| Compound | Space group | Method | S$_1$ exciton binding energy (BSE) [eV] | Energy of the first bright exciton relative to the lowest singlet exciton [meV] | Energy spacing from the lowest singlet exciton (S$_1$) to the first nondark one [meV] | Total oscillator strength per unit volume of the lowest-energy bright exciton [per nm³] | Oscillator strength of the first bright exciton along its strongest polarization direction [per nm³] | Exciton singlet–triplet splitting [meV] |
|---|---|---|---|---|---|---|---|---|
| beta-GaLiO$_2$ | - | the Bethe-Salpeter equation (on r²SCAN's bands) | 0.518 | 0.000 | 0.000 | 1.35 | 4.1 | 118.8 |
| NbTaNF$_7$ | Ima2 | the Bethe-Salpeter equation (on r²SCAN's bands) | 1.669 | 151 | 151 | 2.56 | 7.7 | 98.0 |